Computed values

beta-silicon nitride, P_Si, charge +1 by r2SCAN meta-GGA => average partial charge from Bader analysis of 4 nitrogen atoms 1.7 Å away from the defect center -2.23 e, average partial charge from Bader analysis of 2 silicon atoms 2.9 Å away from the defect center 3.08 e, average partial charge from Bader analysis of 4 silicon atoms 3.0 Å away from the defect center 3.08 e, average partial charge from Bader analysis of 2 silicon atoms 3.1 Å away from the defect center 3.08 e, QTAIM charge of a single N atom 3.1 Å away from the defect centre -2.31 e, QTAIM charge of a single N atom 3.3 Å away from the defect centre -2.31 e